compound  symmetry  system  expt.  functional  remark  net magnetization [μB/atom]
TaCo2In  Fm-3m, No. 225  fixed TaRu2In cell  -  LDA  -  0.47
CaFeBiHfO6  R3, No. 146  -  -  WC  not the ground state  0.50
LuScTiCo3  C2/m, No. 12  -  -  PBEsol  -  0.17
CrAu5  Cmmm, No. 65  -0.75% (001) biaxial strain  -  HSEsol  -  0.00
Sr2Fe2OS2Cl2  I4/mmm, No. 139  -  -  TM  -  0.88
MnNi2  C2/m, No. 12  -  -  PBEsol  not the ground state  1.37
diiron carbide  I4/mcm, No. 140  -  Fe2C (ε): saturation moment per atom 1.15 μB  LDA  -  1.05
manganese(II) hexafluorotitanate  Fm-3m, No. 225  -  -  LAK  -  0.62
Fe2CoGa  F-43m, No. 216  -  Fe2CoGa (L2_1, Fm-3m): saturation moment per atom 1.27 μB  PBEsol  -  1.24
elpasolite K2NaCuF6  -  -  -  WC  -  0.20
In2Ga2TiN5  R3m  on the lattice of In2Ga2AlN5  -  rev-vdW-DF2  -  0.06
NiAu  P4/nmm, No. 129  under 8 GPa  -  HSE06  doubtful: the cell isn't fully relaxed  0.46
CrRh2Sn  I4/mmm, No. 139  under uniaxial strain of -2% in the [110] direction  -  rev-vdW-DF2+SOC  -  0.00
Hf2TaVS4Se4  C2/m, No. 12  -  -  r²SCAN+D3(BJ)  -  0.17
NaRhF6  R-3  -  -  r²SCAN+D3(BJ)  -  0.25
CrSn4  Im-3m  -  -  HISS  -  0.66
ordered YMn2Sn0.5Si1.5  Amm2, No. 38  -  -  optB88-vdW  -  0.72
Ba4FeCoO6  C2/m, No. 12  -  -  PBEsol  -  0.33
Ba2VO4  I4/mmm, No. 139  -  -  optB86b-vdW  -  0.11
Rb2RuClBr5  I4mm, No. 107  -  -  r2SCAN  -  0.22
Ba6Co2NiGe3  Cm, No. 8  -  -  r2SCAN  -  0.22
Mn2FeCoHfZrSi4  P2, No. 3  -  -  WC  -  0.62
LaMn2AlGaSi  P4mm, No. 99  -  -  PBEsol+SOC  -  0.22
Ra2LaFeO6  Fm-3m, No. 225  -  -  PBEsol  not the ground state  0.30
CaCrF6  R-3  -  -  vdW-DF-C09  -  0.25
MnAlSi  P4/nmm  -  -  LDA  -  0.57
Co8RhPt  P4/m, No. 83  -  -  PBEsol  -  1.45
LaPdMnGe2  F222, No. 22  -  -  HSE06  -  0.88
PtNi2Pb  I-4m2, No. 119  fixed PtNi2Ga cell  -  rMS-RPBEl  -  0.00
MnAu4  I4/m  on the lattice of TiAu4  unstrained MnAu4 (Ni4Mo type, I4/m): saturation moment per atom 0.83 μB (0 K, ordered state)  PBEsol  -  0.82
ZrV2S3Se3  P3m1  -  -  r²SCAN+D3(BJ)  -  0.23
Fe5Ga  C2/m, No. 12  -  -  PBEsol+SOC  -  1.88